DFT results

- Si(001) 2×1 surface with the first layer replaced by Ge, without co-adsorbates, reaction SiHCl* → Si* + HCl(g) (elimination from an adsorbed fragment; the group's Cl leaves with one of its own H atoms) bridging the two atoms of one dimer (Ge and Ge), 2.36 nm² slab cell: transition-state theory on rev-vdW-DF2//r2SCAN+rVV10 (remark: not checked against measurements; the products lie above the transition state) log10 of the rate constant of crossing the barrier in s⁻¹ (400 °C) -1.7, log10 of the rate constant of crossing the barrier in s⁻¹ (600 °C) 1.8, log10 of the rate constant of crossing the barrier in s⁻¹ (800 °C) 4.0, log10 of the rate constant of crossing the barrier in s⁻¹ (1000 °C) 5.5
- hydroxylated α-Al2O3(0001), with 15.3 bridging OH per nm², reaction O-H* + O-SiHCl2* → (O)2SiHCl* + HCl (later ligand exchange; following O-H* + SiHCl3 → O-SiHCl2* + HCl; the grafted Si is bonded to one O of the surface), 1.37 nm² cell: transition-state theory on RPBE//r2SCAN+rVV10 (remark: r2SCAN+rVV10 missed its lab check on barriers; the products lie above the transition state) log10 of the rate constant of crossing the barrier in s⁻¹ (100 °C) 5.6, log10 of the rate constant of crossing the barrier in s⁻¹ (200 °C) 7.0, log10 of the rate constant of crossing the barrier in s⁻¹ (300 °C) 7.9, log10 of the rate constant of crossing the barrier in s⁻¹ (400 °C) 8.6
- Ge(100)-(2×1), with one H on each dimer atom, etch step (*Ge)2(*GeH)GeH + H2O(g) + NH3(g) → (*Ge)2(*GeH)Ge(OH) + H2(g) + NH3(g) (H2O replacing H, with NH3 as the proton's relay), 1.28 nm² cell: transition-state theory on rev-vdW-DF2//r2SCAN+rVV10 (remark: r2SCAN+rVV10 missed its lab check on barriers) log10 of the rate constant of crossing the barrier in s⁻¹ (from the adsorbed state, 25 °C) -9.3, log10 of the rate constant of crossing the barrier in s⁻¹ (from the adsorbed state, 250 °C) -0.9, log10 of the rate constant of crossing the barrier in s⁻¹ (from the adsorbed state, 600 °C) 3.6
- Si(111) with a single hydrogen atom chemisorbed on each first-layer silicon atom, etch step (*Si)GeBr3 + HF(g) + H2O(g) → *SiH + GeBr3F(g) + H2O(g) (HF breaking the last Ge-Si back bond, with H2O as the proton's relay), periodic slab with a lateral area of 1.15 nm²: transition-state theory on HSE06-D3(BJ)//r2SCAN+rVV10 with a ωB97M-V cluster correction (remark: r2SCAN+rVV10 missed its lab check on barriers) log10 of the rate constant of crossing the barrier in s⁻¹ (from the adsorbed state, 25 °C) -39.8, log10 of the rate constant of crossing the barrier in s⁻¹ (from the adsorbed state, 250 °C) -18.1, log10 of the rate constant of crossing the barrier in s⁻¹ (from the adsorbed state, 600 °C) -6.5
- stepped (0001̄) surface of 4H-SiC (bilayer step height), all other surface sites capped by H, reaction C2H5* → H* + C2H4(g) (β-hydride elimination; the group's β H atom goes to the Si atom that bore the alkyl) at two neighbouring atoms of a step's edge (Si-C2H5 and Si-H), 2.62 nm² slab cell: transition-state theory on r2SCAN+rVV10 (remark: not checked against measurements) log10 of the rate constant of crossing the barrier in s⁻¹ (1100 °C) 1.8, log10 of the rate constant of crossing the barrier in s⁻¹ (1350 °C) 3.6, log10 of the rate constant of crossing the barrier in s⁻¹ (1600 °C) 5.0
- hydroxylated monoclinic ZrO2(-111), with 2.3 terminal OH, 2.3 bridging OH and 2.3 H2O per nm², reaction O-H* + HfCl4 → O-HfCl3* + HCl (first ligand exchange), periodic cell with a 1.33 nm² cross section: transition-state theory on HSE06-D3(BJ)//r2SCAN+rVV10 (remark: r2SCAN+rVV10 missed its lab check on barriers; a higher saddle may lie on the way; a lower path may exist; other bonds change too) log10 of the rate constant of crossing the barrier in s⁻¹ (from the adsorbed state, 100 °C) -7.0, log10 of the rate constant of crossing the barrier in s⁻¹ (from the adsorbed state, 200 °C) -2.8, log10 of the rate constant of crossing the barrier in s⁻¹ (from the adsorbed state, 300 °C) 0.0, log10 of the rate constant of crossing the barrier in s⁻¹ (from the adsorbed state, 400 °C) 1.9
- (0001) surface of β-Si₃N₄ terminated by OH (6.0 nm⁻²) and NH (6.0 nm⁻²), etch step (*N)SiF3 + HF(g) + H2O(g) → *NH + H2O(g) + SiF4(g) (HF breaking the last Si-N back bond, with H2O as the proton's relay; once the site has reacted with 2 HF), periodic slab with a lateral area of 1.50 nm²: transition-state theory on r2SCAN+rVV10 (remark: this method missed its lab check on barriers; the surface is metastable, as it has a lower form) log10 of the rate constant of crossing the barrier in s⁻¹ (from the adsorbed state, 25 °C) -6.9, log10 of the rate constant of crossing the barrier in s⁻¹ (from the adsorbed state, 250 °C) 1.0, log10 of the rate constant of crossing the barrier in s⁻¹ (from the adsorbed state, 600 °C) 5.2
- a-HfO₂ surface, F surface density 6.7 nm⁻², ligand transfer F* + NbCl5 → Cl* + NbFCl4, which hands Cl to a top Hf atom (originally bonded to 5 F and 1 O), lateral cell area of 1.19 nm²: transition-state theory on ωB97M-V//r2SCAN+rVV10 (remark: r2SCAN+rVV10 missed its lab check on barriers; a higher saddle may lie on the way; a lower path may exist; one patch of a glass that a learned potential made; the barrier may be largely the molecule's release from another site; the products lie above the transition state; the surface is metastable, as it has a lower form) log10 of the rate constant of crossing the barrier in s⁻¹ (from the adsorbed state, 150 °C) 2.7, log10 of the rate constant of crossing the barrier in s⁻¹ (from the adsorbed state, 250 °C) 4.6, log10 of the rate constant of crossing the barrier in s⁻¹ (from the adsorbed state, 350 °C) 6.0
- H-covered GaN(0001), strained by −1.5% in its plane, reaction H* + H* → H2(g) (recombinative desorption) at two neighbouring top atoms (Ga-H and Ga-H), 0.75 ML H coverage, 1.02 nm² surface cell: transition-state theory on ωB97M-V//r2SCAN+rVV10 (remark: r2SCAN+rVV10 missed its lab check on barriers) log10 of the rate constant of crossing the barrier in s⁻¹ (700 °C) -0.7, log10 of the rate constant of crossing the barrier in s⁻¹ (900 °C) 1.9, log10 of the rate constant of crossing the barrier in s⁻¹ (1100 °C) 3.8
- otherwise H-covered Si(001)-2×1, with one Ga atom just under the site, reaction Cl* + H* → HCl(g) (recombinative desorption) at the two atoms of one dimer (Si-Cl and Si-H), 2.36 nm² cell: transition-state theory on RPBE//r2SCAN+rVV10 (remark: r2SCAN+rVV10 missed its lab check on barriers) log10 of the rate constant of crossing the barrier in s⁻¹ (400 °C) -2.6, log10 of the rate constant of crossing the barrier in s⁻¹ (600 °C) 1.1, log10 of the rate constant of crossing the barrier in s⁻¹ (800 °C) 3.4, log10 of the rate constant of crossing the barrier in s⁻¹ (1000 °C) 4.9
- otherwise clean Ge(001)-2×1, with one As atom as the first atom's partner in its dimer, reaction H* + H* → H2(g) (recombinative desorption) at neighbouring atoms of two dimers in one row (Ge-H and Ge-H), 2.56 nm² cell: transition-state theory on rev-vdW-DF2//r2SCAN+rVV10 (remark: r2SCAN+rVV10 missed its lab check on barriers) log10 of the rate constant of crossing the barrier in s⁻¹ (300 °C) 2.3, log10 of the rate constant of crossing the barrier in s⁻¹ (400 °C) 3.9, log10 of the rate constant of crossing the barrier in s⁻¹ (500 °C) 5.2
- silanol-terminated SiO₂(101) in the α-cristobalite structure, αOH = 4.9 OH/nm² (single silanols only), reaction Hf-O-H* + Zr(NMe2)4 → Hf-O-Zr(NMe2)3* + HNMe2 (next cycle's ligand exchange; following O-H* + HfCl4 → O-HfCl3* + HCl and then O-HfCl3* + H2O → O-HfCl2(OH)* + HCl and then O-HfCl2(OH)* + H2O → O-HfCl(OH)2* + HCl and then O-HfCl(OH)2* + H2O → O-Hf(OH)3* + HCl; the grafted Hf is bonded to one O and one OH of the surface), 1.63 nm² slab cell: transition-state theory on r2SCAN+rVV10 (remark: this method missed its lab check on barriers; the products lie above the transition state) log10 of the rate constant of crossing the barrier in s⁻¹ (from the adsorbed state, 100 °C) 10.9, log10 of the rate constant of crossing the barrier in s⁻¹ (from the adsorbed state, 200 °C) 11.3, log10 of the rate constant of crossing the barrier in s⁻¹ (from the adsorbed state, 300 °C) 11.5, log10 of the rate constant of crossing the barrier in s⁻¹ (from the adsorbed state, 400 °C) 11.7
- H-terminated Si(001)-(2×1) with a subsurface Sn neighbour (one atom, just below the reaction site), reaction H* + H* → H2(g) (recombinative desorption) at neighbouring atoms of two dimers in one row (Si-H and Si-H), 2.36 nm² slab cell: transition-state theory on RPBE//r2SCAN+rVV10 (remark: r2SCAN+rVV10 missed its lab check on barriers) log10 of the rate constant of crossing the barrier in s⁻¹ (400 °C) -1.1, log10 of the rate constant of crossing the barrier in s⁻¹ (600 °C) 2.6, log10 of the rate constant of crossing the barrier in s⁻¹ (800 °C) 4.9, log10 of the rate constant of crossing the barrier in s⁻¹ (1000 °C) 6.5
- bare (101) surface of anatase TiO₂, reaction MoO2Cl* → MoO2* + Cl* (further dissociation; following MoO2Cl2 → MoO2Cl* + Cl*; the grafted Mo is bonded to two O of the surface), 1.16 nm² slab cell: transition-state theory on ωB97M-V//r2SCAN+rVV10 (remark: not checked against measurements) log10 of the rate constant of crossing the barrier in s⁻¹ (100 °C) -1.3, log10 of the rate constant of crossing the barrier in s⁻¹ (200 °C) 1.6, log10 of the rate constant of crossing the barrier in s⁻¹ (300 °C) 3.4, log10 of the rate constant of crossing the barrier in s⁻¹ (400 °C) 4.7
- hydroxylated bixbyite In₂O₃(111) with 3.4 bridging OH/nm², reaction O-H* + MoO2Cl2 → O-MoO2Cl* + HCl (first ligand exchange), 1.78 nm² slab cell: transition-state theory on r2SCAN+rVV10 (remark: this method missed its lab check on barriers; a more strongly bound state lies off this path; the products lie above the transition state) log10 of the rate constant of crossing the barrier in s⁻¹ (from the adsorbed state, 100 °C) 4.6, log10 of the rate constant of crossing the barrier in s⁻¹ (from the adsorbed state, 200 °C) 6.3, log10 of the rate constant of crossing the barrier in s⁻¹ (from the adsorbed state, 300 °C) 7.5, log10 of the rate constant of crossing the barrier in s⁻¹ (from the adsorbed state, 400 °C) 8.3
- hydrogen-terminated Si(001)-2×1 surface with one phosphorus atom on the nearest equivalent top-layer site that is not bonded to the reacting site, reaction H* + H* → H2(g) (recombinative desorption) at the two atoms of one dimer (Si-H and Si-H), bare P (no H), cell area 2.36 nm²: transition-state theory on rev-vdW-DF2//r2SCAN+rVV10 (remark: r2SCAN+rVV10 missed its lab check on barriers) log10 of the rate constant of crossing the barrier in s⁻¹ (400 °C) -4.9, log10 of the rate constant of crossing the barrier in s⁻¹ (600 °C) -0.7, log10 of the rate constant of crossing the barrier in s⁻¹ (800 °C) 1.9, log10 of the rate constant of crossing the barrier in s⁻¹ (1000 °C) 3.8
- Pt(111) with 3.7 F/nm² on the terrace, etch step *PtF3 + *F → PtF4(g) (the Pt is an adatom, and takes F from the terrace), lateral cell area of 1.07 nm²: transition-state theory on RPBE//r2SCAN+rVV10 (remark: not checked against measurements; its electronic state is in doubt; the products lie above the transition state) log10 of the rate constant of crossing the barrier in s⁻¹ (25 °C) 2.5, log10 of the rate constant of crossing the barrier in s⁻¹ (250 °C) 7.0, log10 of the rate constant of crossing the barrier in s⁻¹ (600 °C) 9.4